First-principles data

With optB88-vdW//r²SCAN+rVV10, we obtain for dicarbonyl(cyclopentadienyl)(ethyl)ruthenium adsorbed on a full inhibitor layer of bis(dimethylamino)dimethylsilane (bound by SiMe2(NMe2)2 → SiC6H17N2* + ½ H2; 1.9 per nm²), less one molecule per cell, on clean (0001) facet of Ru (in-plane cell area 1.57 nm²) (remark: not checked against measurements) an E_ads of the molecule (negative = bound) of -2.08 eV.